First-principles data

The initial uptake of (2,4-dimethylpentadienyl)(ethylcyclopentadienyl)ruthenium after the inhibitor bis(dimethylamino)dimethylsilane (100 Pa; a layer with a one-molecule gap in each cell wherever it stays) on clean TiN(100) versus NH2/NH-terminated amorphous Si3N4 (4.3 and 4.3 nm⁻², respectively) (at 10 Pa precursor) was studied in transition-state theory on rev-vdW-DF2//r2SCAN+rVV10 (no better than guessing on published processes) (remark: this method missed its lab check on sticking probabilities; first steps on ideal surfaces, not a film's selectivity; one patch of a glass that a learned potential made; the limits are for a further step that takes 1 s or no time; the slab has a lower form; this approach missed its lab check on selectivity; uptake on Si3N4 may be too low; uptake on TiN(100) is rough), where its lower bound on log₁₀(r_TiN(100)/r_Si3N4) at 150 °C equals 0.1, its lower bound on log₁₀(r_TiN(100)/r_Si3N4) at 250 °C equals 3.3, its lower bound on log₁₀(r_TiN(100)/r_Si3N4) at 350 °C equals 1.1, its upper bound on log10(r_TiN(100)/r_Si3N4) at 150 °C equals 10.7, its upper bound on log10(r_TiN(100)/r_Si3N4) at 250 °C equals 7.4 and its upper bound on log10(r_TiN(100)/r_Si3N4) at 350 °C equals 5.2.